DFT results

r²SCAN molecular dynamics predicts that one impact of a neutral 6.8 eV Xe atom on adsorbate-free Pt(111) (45° off normal, 0 K slab, initial line of flight 1.63 and 1.95 Å from two outermost-layer Pt atoms) (remark: not checked against measurements; one trajectory, not a mean) has a final translational energy E$_{f}$ of scattered Xe of 3.76 eV, a scattered Xe energy normalized to its incident energy of 55.3 %, an angle of emergence of the backscattered Xe from the normal of 53 deg and a total scattering angle of reflected Xe with respect to the incident beam direction of 82 deg.